{"formula": "oxidative addition reaction W(CO)5 + SiH4 → WH(SiH3)(CO)5 in the gas phase", "xc": "ωB97X-D3(BJ)", "remark": "the bond is only partly broken in the product", "entropy of reaction at 298 K and 1 bar [J/(mol K)]": -124.7, "zero-point energy difference (products minus reactants) [kJ mol⁻¹]": 6.9}
{"formula": "gas-phase abstraction pathway from RuOF4 + SiH3 to RuOF3 + SiH3F", "xc": "ωB97X-D3(BJ)", "entropy of reaction at 298 K and 1 bar [J/(mol K)]": 34.4, "zero-point energy difference (products minus reactants) [kJ mol⁻¹]": 4.9}
{"formula": "gas-phase formation of Cu(CH3O) and HI from CuI and CH3OH by protonolysis", "xc": "ωB97X-D3(BJ)", "entropy of reaction at 298 K and 1 bar [J/(mol K)]": -0.3, "zero-point energy difference (products minus reactants) [kJ mol⁻¹]": -15.7}
{"formula": "gas-phase ligand exchange between CrO2Cl2 and Si2H6 to form CrH(O)2Cl and SiH3SiH2Cl", "xc": "ωB97X-D3(BJ)", "remark": "a species has a lower, rearranged form", "entropy of reaction at 298 K and 1 bar [J/(mol K)]": 26.9, "zero-point energy difference (products minus reactants) [kJ mol⁻¹]": -0.2}
{"formula": "the gas-phase abstraction NbI5 + H → NbI4 + HI", "xc": "ωB97X-D3(BJ)", "entropy of reaction at 298 K and 1 bar [J/(mol K)]": 52.1, "zero-point energy difference (products minus reactants) [kJ mol⁻¹]": 12.5}
{"formula": "gas-phase ligand exchange between HfF4 and AlI3 to form HfF3I and AlFI2", "xc": "ωB97X-D3(BJ)", "entropy of reaction at 298 K and 1 bar [J/(mol K)]": 23.1, "zero-point energy difference (products minus reactants) [kJ mol⁻¹]": 0.7}
{"formula": "gas-phase reaction Hf(CH3O)(MeCp)2(CH3) + Si(NH2)4 → Hf(MeCp)2(CH3)(NH2) + Si(NH2)3(OCH3)", "case": "second reactant: a molecular model of an amino group; surface modeled: silicon nitride", "xc": "ωB97X-D3(BJ)", "entropy of reaction at 298 K and 1 bar [J/(mol K)]": 24.4, "zero-point energy difference (products minus reactants) [kJ mol⁻¹]": -1.3}
{"formula": "the gas-phase ligand exchange TiI4 + AlH3 → TiHI3 + AlH2I", "xc": "ωB97X-D3(BJ)", "entropy of reaction at 298 K and 1 bar [J/(mol K)]": 40.4, "zero-point energy difference (products minus reactants) [kJ mol⁻¹]": 2.4}
{"formula": "gas-phase oxidative addition RhCp(CO) + HI → RhHCpI(CO)", "xc": "ωB97X-D3(BJ)", "entropy of reaction at 298 K and 1 bar [J/(mol K)]": -154.3, "zero-point energy difference (products minus reactants) [kJ mol⁻¹]": 15.4}
{"formula": "addition reaction WOCl4 + BH3 → WH(BH2O)Cl4 in the gas phase", "xc": "ωB97X-D3(BJ)", "remark": "a species has a lower, rearranged form", "entropy of reaction at 298 K and 1 bar [J/(mol K)]": -114.4, "zero-point energy difference (products minus reactants) [kJ mol⁻¹]": 9.3}
{"formula": "gas-phase reaction CH3CH2SH + Si(NH2)(OSiH3)3 → NH3 + Si(OSiH3)3(SCH2CH3)", "case": "second reactant: a molecular model of an amino group on oxide; surface modeled: silicon oxynitride", "xc": "ωB97X-D3(BJ)", "entropy of reaction at 298 K and 1 bar [J/(mol K)]": -45.0, "zero-point energy difference (products minus reactants) [kJ mol⁻¹]": 4.8}
{"formula": "oxidative addition reaction RhCl(CO)2 + NH3 → RhH(NH2)Cl(CO)2 in the gas phase", "xc": "ωB97X-D3(BJ)", "entropy of reaction at 298 K and 1 bar [J/(mol K)]": -150.7, "zero-point energy difference (products minus reactants) [kJ mol⁻¹]": 1.9}
{"formula": "homogeneous gas-phase silylation step ZnCl2 + SiHCl3 → Zn(SiCl3)Cl + HCl", "xc": "ωB97X-D3(BJ)", "entropy of reaction at 298 K and 1 bar [J/(mol K)]": -1.7, "zero-point energy difference (products minus reactants) [kJ mol⁻¹]": -6.3}
{"formula": "gas-phase ligand exchange between TaBr5 and Si2H6 to form TaHBr4 and SiH3SiH2Br", "xc": "ωB97X-D3(BJ)", "entropy of reaction at 298 K and 1 bar [J/(mol K)]": 29.7, "zero-point energy difference (products minus reactants) [kJ mol⁻¹]": 2.5}
{"formula": "homogeneous gas-phase silylation step GaF3 + SiH2Cl2 → Ga(SiHCl2)F2 + HF", "xc": "ωB97X-D3(BJ)", "entropy of reaction at 298 K and 1 bar [J/(mol K)]": -4.1, "zero-point energy difference (products minus reactants) [kJ mol⁻¹]": -0.9}
{"formula": "gas-phase reaction HCl + Si(NH2)(OSiH3)3 → NH3 + SiCl(OSiH3)3", "case": "second reactant: a molecular model of an amino group on oxide; surface modeled: silicon oxynitride", "xc": "ωB97X-D3(BJ)", "entropy of reaction at 298 K and 1 bar [J/(mol K)]": 9.9, "zero-point energy difference (products minus reactants) [kJ mol⁻¹]": 7.6}
{"formula": "the gas-phase silylation MoOCl4 + Si2H6 → MoO(SiH3)Cl3 + SiH3Cl", "xc": "ωB97X-D3(BJ)", "entropy of reaction at 298 K and 1 bar [J/(mol K)]": 11.3, "zero-point energy difference (products minus reactants) [kJ mol⁻¹]": 4.3}
{"formula": "oxidative addition reaction RhH(CO)3 + H2O → RhH2(OH)(CO)3 in the gas phase", "xc": "ωB97X-D3(BJ)", "remark": "a species has a lower, rearranged form", "entropy of reaction at 298 K and 1 bar [J/(mol K)]": -147.0, "zero-point energy difference (products minus reactants) [kJ mol⁻¹]": 5.9}
{"formula": "gas-phase ligand exchange between TiI4 and SiCl4 to form TiClI3 and SiCl3I", "xc": "ωB97X-D3(BJ)", "entropy of reaction at 298 K and 1 bar [J/(mol K)]": 30.0, "zero-point energy difference (products minus reactants) [kJ mol⁻¹]": -0.5}
{"formula": "gas-phase formation of Ga(CH3)2Cl and CH4 from Ga(CH3)3 and HCl by protonolysis", "xc": "ωB97X-D3(BJ)", "entropy of reaction at 298 K and 1 bar [J/(mol K)]": -6.7, "zero-point energy difference (products minus reactants) [kJ mol⁻¹]": 11.3}
{"formula": "gas-phase ligand exchange Si(CH3)3(N(CH3)2) + AlH3 → SiH(CH3)3 + AlH2(N(CH3)2)", "xc": "ωB97X-D3(BJ)", "entropy of reaction at 298 K and 1 bar [J/(mol K)]": 5.4, "zero-point energy difference (products minus reactants) [kJ mol⁻¹]": 8.1}
{"formula": "gas-phase reaction HfI4 + C6H5OH → Hf(OC6H5)I3 + HI", "case": "second reactant: a molecular model of a phenolic hydroxyl; surface modeled: an oxidised carbon mask, or a resist", "xc": "ωB97X-D3(BJ)", "entropy of reaction at 298 K and 1 bar [J/(mol K)]": -1.2, "zero-point energy difference (products minus reactants) [kJ mol⁻¹]": -14.5}
{"formula": "gas-phase reaction CH3C(O)OH + Si(OCH3)(OSiH3)3 → CH3OH + Si(OSiH3)3(OC(O)(CH3))", "case": "second reactant: a molecular model of a methoxy group; surface modeled: silica", "xc": "ωB97X-D3(BJ)", "entropy of reaction at 298 K and 1 bar [J/(mol K)]": -33.0, "zero-point energy difference (products minus reactants) [kJ mol⁻¹]": 0.0}
{"formula": "the gas-phase ligand exchange Ir(acac)(CO)2 + BCl3 → IrCl(CO)2 + BCl2OC(CH3)(CHC(CH3)(O))", "case": "acac: acetylacetonate", "xc": "ωB97X-D3(BJ)", "entropy of reaction at 298 K and 1 bar [J/(mol K)]": 25.3, "zero-point energy difference (products minus reactants) [kJ mol⁻¹]": 1.5}